First-principles data

Ti2MnCoPt2Ga2 (P-4m2) by r²SCAN -> quadrupole coupling size (Mn) 0.815 MHz, highest NQR line (Mn) 0.244 MHz
P3_121 BiPO4 (0001) contacted by P6_3/mmc Hf2S (10-10) by r2SCAN+rVV10 with HSE06 band edges (remark: this method failed a lab check: a barrier's change between two metals on one substrate) -> electron barrier 1.09 eV
Ba2Pd6AuSb (C2/m) by r²SCAN -> quadrupole coupling size (Au) 551 MHz, highest NQR line (Au) 278 MHz
Sr2AuSb2 (C2/m) by r2SCAN+rVV10 -> field gradient Vzz (Au) 39.1 ×10²¹ V/m², field gradient's asymmetry (Au) 0.19, quadrupole coupling size (Au) 517 MHz, highest NQR line (Au) 260 MHz
NdBi2O4I (P4/mmm) by r²SCAN -> hole Frohlich coupling 3.07, hole polaron binding 123 meV
lutetium orthoaluminate (Imma), free holes by HSE06 with spin–orbit coupling -> Seebeck coefficient at 600 K (doping 1e+18 per cm³) 716 μV/K, Seebeck coefficient at 600 K (doping 1e+19 per cm³) 519 μV/K, Seebeck coefficient at 600 K (doping 1e+20 per cm³) 325 μV/K, Seebeck coefficient at 600 K (doping 1e+21 per cm³) 159 μV/K
SrBi2SnS6 (R3) by r2SCAN+rVV10 -> rms displacement along one axis at 0 K (Sr) 0.047 Å, rms displacement along one axis at 0 K (Bi) 0.038 Å, rms displacement along one axis at 0 K (Sn) 0.039 Å, rms displacement along one axis at 0 K (S) 0.057 Å
MnFeIr2 (P4/mmm) by r²SCAN -> field gradient Vzz (Ir) 14.2 ×10²¹ V/m², field gradient's asymmetry (Ir) 0.41, quadrupole coupling size (Ir) 280 MHz, highest NQR line (Ir) 144 MHz
La7AgMn8O23 (Pm) by r2SCAN+U -> net magnetic moment 0.82 μB per atom
LaIr2P (P6222) by r²SCAN -> field gradient Vzz (Ir) 30.0 ×10²¹ V/m², field gradient's asymmetry (Ir) 0.36
niobium(III) iodide (C2/c) by r2SCAN+rVV10 -> mean Bader basin volume (Nb) 15.8 Å³, mean Bader basin volume (I) 43.2 Å³
CaIn6Ga2 (C2/m) by r²SCAN -> energy above hull 95 meV/atom
CuPdS4 (P-1) by r2SCAN+rVV10 -> nearest neighbours (S–S) 2.05 Å, nearest neighbours (Cu–S) 2.31 Å, nearest neighbours (Pd–S) 2.33 Å
Mg6IrBi2 (P-62m) by r²SCAN -> field gradient Vzz (Ir) 9.83 ×10²¹ V/m², field gradient's asymmetry (Ir) 0.00, quadrupole coupling size (Ir) 194 MHz, highest NQR line (Ir) 97.0 MHz
MgMnNi2 (P4/mmm) by r2SCAN with spin–orbit coupling -> orbital moments (spins along c, Mn) 0.014 μB, orbital moments (spins along a, Mn) 0.014 μB
Ag2VO2(AsO4) (P-1), As on V's site, in the growth that favours it most by r2SCAN with HSE06 band edges (remark: further charges may be stable) -> formation energy with Fermi level in mid gap 0.86 eV